compound; space group; system; theory; remark; defect formation enthalpy ΔH_f [eV]
ScPtGa; P-6m2; neutral B interstitial, 36-atom cell, from the pure elements; HSE06 hybrid DFT; doubtful: it includes the strain energy of another functional's geometry; -0.3
HfIrCu4; F-43m; neutral Cu vacancy, 24-atom cell, from the pure elements; r2SCAN meta-GGA; -; 1.0
SnGe10Si; P3m1; neutral Si-on-Sn antisite, 48-atom cell, from the pure elements; rev-vdW-DF2; doubtful: it includes the strain energy of another functional's geometry; -0.5
Mn3ZnC2; P63/mmc; neutral C-on-Zn antisite (CZn), 48-atom cell, from the pure elements; MACE-MPA-0 (machine-learned potential); -; 2.8